First-principles data

hybrid DFT (HSE06) run on CaLaCrSnO6 (Pc) finished: theoretical band-gap energy = 3.91 eV